DFT results

Within r2SCAN, Pb$_6$C$_5$Ge (P3m1, no. 156) is found to have a density of states within about 0.4 eV of the Fermi level of 0.160 states/eV per atom.

Ba2SbVO6 (P4/mmm) (spins ferromagnetic) was studied in LAK (remark: doubtful: the average over energy may be far from the value at the Fermi level itself, and can even change the other way), where its density of states within about 0.4 eV of the Fermi level equals 0.239 states/eV per atom.

Within PBEsol, the La-Co compound La$_3$Co$_2$ (R$\bar{3}$, no. 148) is found to have a density of states within about 0.4 eV of the Fermi level of 1.025 states/eV per atom.

SnSiGe$_2$ (Pm, no. 6) ((100) biaxial strain, ε = -0.75%) was studied in r2SCAN, where its density of states within about 0.4 eV of the Fermi level equals 0.043 states/eV per atom, its energy relative to the unstrained cell equals 1.483 meV/atom and its mean in-plane stress, positive in tension equals -1.152 GPa.

Within PBEsol, CSi$_5$ (P$\bar{3}$m1, no. 164) is found to have a density of states within about 0.4 eV of the Fermi level of 0.140 states/eV per atom.

Within r2SCAN, Cr3AgN (P-4m2) is found to have a density of states within about 0.4 eV of the Fermi level of 0.420 states/eV per atom and a largest spin moment on one atom of 2.728 μB.

tin (Pm$\bar{3}$m, no. 221) (initial symmetry R$\bar{3}$m) was studied in r2SCAN+D3(BJ), where its density of states within about 0.4 eV of the Fermi level equals 0.534 states/eV per atom.

Within PBEsol, the Hf-Co compound HfCo$_3$ (R$\bar{3}$m, no. 166) is found to have a density of states within about 0.4 eV of the Fermi level of 1.347 states/eV per atom, a spin polarisation near the Fermi level of -57.94 % and a largest spin moment on one atom of 1.072 μB.

Within r2SCAN, the manganese iron telluride Mn$_2$FeTe$_3$ (R32, no. 155) (-2.25% biaxial strain parallel to (0001), zero out-of-plane strain) is found to have a density of states within about 0.4 eV of the Fermi level of 0.646 states/eV per atom, a spin polarisation near the Fermi level of -20.48 % and a largest spin moment on one atom of 3.962 μB.

Within r2SCAN, the hafnium zirconium nitride HfZrN$_2$ (C2/m, no. 12) (fixed HfTiN$_2$ cell) is found to have a density of states within about 0.4 eV of the Fermi level of 0.270 states/eV per atom.

TaNbVN3 (P3m1) (at 8 GPa) was studied in r2SCAN, where its density of states within about 0.4 eV of the Fermi level equals 0.262 states/eV per atom.

AgAlSb$_4$O$_{12}$ (P2/m, no. 10) was studied in PBEsol, where its density of states within about 0.4 eV of the Fermi level equals 0.066 states/eV per atom.

Nb3MoRu5Co3 (Pmm2) (+1% uniaxial strain along [001]) was studied in LDA, where its density of states within about 0.4 eV of the Fermi level equals 1.023 states/eV per atom, its energy relative to the unstrained cell equals 0.591 meV/atom and its uniaxial stress, positive in tension equals 2.021 GPa.

Within PBE+D3(BJ), MoReS$_3$Se (P3m1, no. 156) is found to have a density of states within about 0.4 eV of the Fermi level of 0.442 states/eV per atom, a spin polarisation near the Fermi level of 10.75 % and a largest spin moment on one atom of 0.349 μB.

Within r2SCAN, the tantalum tungsten molybdenum selenide TaWMo$_2$Se$_8$ (P$\bar{6}$m2, no. 187) ((0001) biaxial strain, ε = -2.4%) is found to have a density of states within about 0.4 eV of the Fermi level of 0.214 states/eV per atom.

Within PBE+D3(BJ), the tungsten hafnium sulfide W$_3$HfS$_8$ (P$\bar{6}$m2, no. 187) ((0001) biaxial strain, ε = -2%) is found to have a density of states within about 0.4 eV of the Fermi level of 0.118 states/eV per atom, an energy relative to the unstrained cell of 13.14 meV/atom and a mean in-plane stress, positive in tension of -5.827 GPa.

Within PW91, the strontium lanthanum cobalt oxide SrLaCoO$_4$ (Cmcm, no. 63) is found to have a density of states within about 0.4 eV of the Fermi level of 0.464 states/eV per atom and a spin polarisation near the Fermi level of -52.12 %.

the lanthanum ruthenium phosphide LaRu$_4$P$_{12}$ (Im$\bar{3}$, no. 204) (ε_[001] = -1%, uniaxial) was studied in r2SCAN+D3(BJ)-ATM, where its density of states within about 0.4 eV of the Fermi level equals 0.194 states/eV per atom, its energy relative to the unstrained cell equals 1.247 meV/atom and its uniaxial stress, positive in tension equals -2.673 GPa.

Within r2SCAN, Sc2Os2O7 (Fd-3m) is found to have a density of states within about 0.4 eV of the Fermi level of 0.217 states/eV per atom, a spin polarisation near the Fermi level of -95.33 % and a largest spin moment on one atom of 1.661 μB.

the hafnium titanium iridium silicide Hf$_2$Ti$_5$IrSi$_8$ (Pm, no. 6) (+3.6% biaxial strain parallel to (010), zero out-of-plane strain) was studied in r2SCAN, where its density of states within about 0.4 eV of the Fermi level equals 0.485 states/eV per atom, its energy relative to the unstrained cell equals 40.10 meV/atom and its mean in-plane stress, positive in tension equals 10.82 GPa.

Within PBE, the tungsten vanadium carbide WVC (Pna2$_1$, no. 33) is found to have a density of states within about 0.4 eV of the Fermi level of 0.538 states/eV per atom.

the tungsten molybdenum nitride WMo$_2$N$_3$ (P$\bar{3}$m1, no. 164) was studied in PBE, where its density of states within about 0.4 eV of the Fermi level equals 0.476 states/eV per atom.

Within PBEsol, Li$_{12}$Bi$_4$SO$_{11}$ (Amm2, no. 38) (fixed Li$_{12}$Au$_4$SO$_{11}$ cell) is found to have a density of states within about 0.4 eV of the Fermi level of 0.241 states/eV per atom.

the Mg-Tl-Pb compound Mg$_{10}$TlPb (C2, no. 5) was studied in LDA, where its density of states within about 0.4 eV of the Fermi level equals 0.417 states/eV per atom.

ScBP2 (P3m1) was studied in LDA, where its density of states within about 0.4 eV of the Fermi level equals 0.417 states/eV per atom.

Hf$_3$ZrMoWN$_6$ (R3, no. 146) ((0001) biaxial strain, ε = +1.2%) was studied in r2SCAN, where its density of states within about 0.4 eV of the Fermi level equals 0.413 states/eV per atom, its energy relative to the unstrained cell equals 4.955 meV/atom and its mean in-plane stress, positive in tension equals 5.580 GPa.

NbMoCu3Al3 (Pm) (+4.5% shear strain between [100] and [010]) was studied in SCAN, where its density of states within about 0.4 eV of the Fermi level equals 0.514 states/eV per atom.

Within PBE, the hafnium tantalum carbide HfTaC$_2$ (Cm, no. 8) is found to have a density of states within about 0.4 eV of the Fermi level of 0.262 states/eV per atom.

the Fe-Co-Pd-Ni compound Fe$_3$CoPdNi$_7$ (Pmm2, no. 25) was studied in PBEsol, where its density of states within about 0.4 eV of the Fermi level equals 0.833 states/eV per atom, its spin polarisation near the Fermi level equals -56.37 % and its largest spin moment on one atom equals 2.925 μB.

the vanadium ruthenium niobium oxide VRu$_2$NbO$_8$ (Pm, no. 6) (fixed VTa$_2$NbO$_8$ cell) was studied in PBEsol (remark: doubtful: the average over energy may be far from the value at the Fermi level itself, and can even change the other way), where its density of states within about 0.4 eV of the Fermi level equals 0.512 states/eV per atom.

TaWS$_2$Se$_2$ (P3m1, no. 156) (ε_[1$\bar{1}$00] = -1.2%, uniaxial) was studied in PBE+D3(BJ) (remark: doubtful: the average over energy may be far from the value at the Fermi level itself, and can even change the other way), where its density of states within about 0.4 eV of the Fermi level equals 0.355 states/eV per atom.

W3MoTe8 (Pm) (-1% uniaxial strain along [100]) was studied in PBE+D3(BJ), where its density of states within about 0.4 eV of the Fermi level equals 0.299 states/eV per atom, its energy relative to the unstrained cell equals 1.086 meV/atom and its uniaxial stress, positive in tension equals -1.456 GPa.